Calculated properties

Crystal	Symmetry	Case	Method	D(E) averaged from about 0.4 eV below to about 0.4 eV above EF [states/eV per atom]
Nb8AsP7	Amm2, No. 38	point defect Pb_P (site 4 of 5), 1 out of 14	MS1	0.356